InGaZnO4 in a low-density amorphous state at 5.53 g/cm³, O atom (bonded to 2 In and 1 Ga; 3.13 Å from the defect) at an O vacancy holding two H (charge +2; as one H on metal and a hydroxyl; the missing O was bonded to 2 In and 2 Zn; nearest metals In at 1.9 Å, In at 2.1 Å, Zn at 2.4 Å, Zn at 3.1 Å and Ga at 3.6 Å) by DFT (r2SCAN) (remark: not checked against measurements; a learned potential made the glass; without the cell's charged background, about 0.2 eV higher per unit of positive charge; with the core hole its sign may differ) => initial-state chemical shift of the O 1s binding energy from its mean in the defect-free film -0.27 eV, defect-induced initial-state shift in the O 1s binding energy of the same atom 0.16 eV